Ag (space group Fm-3m) by revTPSS → density of states within about 0.4 eV of the Fermi level 0.275 states/eV per atom